Calculated properties

| Compound | Method | Interfacial energy [J m⁻²] |
|---|---|---|
| Pb on an InP(001) substrate | r²SCAN | 0.53 |
| Sc3CoC4 on a CdZnTe2(110) substrate | r²SCAN | -0.04 |
| TiN on c-BN(001) | r²SCAN | 3.52 |
| Ti2Pd on a β-Ga2O3(001) substrate | r²SCAN | -2.97 |